Computed values

1. interstitial H atom in the vicinity of the a-ZrO2/a-Al2O3 interface, site in a-Al2O3 at 0.6 Å from interface no. 1, bound to 1 O in the +1 state and to 1 Al plus 1 Zr in the -1 state: HSE06 (remark: one site in one model; shallow levels aren't counted) preferred charge state for a Fermi level at the valence band top of amorphous ZrO2 1 e, stable defect charge for the Fermi level at the bottom of the conduction band of amorphous ZrO2 -1 e
2. vacant O site near the boundary between non-crystalline ZrO2 and non-crystalline SiO2, 2.7 Å from interface 1 in a-ZrO2, coordinated by 3 Zr: HISS (remark: one site in one model; shallow levels aren't counted; includes a wider rearrangement of the stack; a lower structure may be missing) preferred charge state for a Fermi level at the valence band top of amorphous ZrO2 2 e, stable defect charge for the Fermi level at the bottom of the conduction band of amorphous ZrO2 0.00 e